Calculated properties

1. Cs3Ge2BO7 (space group C2/c): DFT (r2SCAN) electric field gradient (EFG) Vzz at germanium nuclei -8.56 ×10²¹ V/m², germanium electric field gradient (EFG) asymmetry parameter 0.67, magnitude of the Ge quadrupole coupling constant 40.6 MHz, position of the highest-frequency peak in the germanium NQR spectrum 6.51 MHz, electric field gradient (EFG) Vzz at boron nuclei -0.124 ×10²¹ V/m², boron electric field gradient (EFG) asymmetry parameter 0.75
2. CoK2H5 (space group P4/mmm): DFT (r2SCAN) computed band-gap energy 1.0 eV
3. Na3CrAsO7C (space group P21/m): r2SCAN+U total magnetic moment per atom 0.0 μB per atom
4. PtTeIBr (space group P21/m): r2SCAN+rVV10 electron effective mass m* 0.37 m_e